DFT results

ferroelectric LN, (10-10) biaxial strain, ε = -1.5% / PET-OMat-S (machine-learned potential) / energy relative to the unstrained cell 3.471 meV/atom / mean in-plane stress, positive in tension -3.445 GPa
HfZrTi2Se8 (space group P3m1), +2% (0001) biaxial strain, out-of-plane dimension fixed / r2SCAN+D3(BJ) / energy relative to the unstrained cell 7.851 meV/atom / mean in-plane stress, positive in tension 2.700 GPa
tetragonal tungsten(VI) oxide (space group P4/ncc), ε_[110] = +1.5%, uniaxial / CHGNet 0.3.0 (machine-learned potential) (remark: doubtful) / energy relative to the unstrained cell 4.513 meV/atom / uniaxial stress, positive in tension 6.810 GPa
SnGeS2Se2, ultrathin sheet, uniaxially strained by +2% along a shortest lattice vector / r2SCAN / energy relative to the unstrained cell 3.017 meV/atom / uniaxial stress, positive in tension 1.288 N/m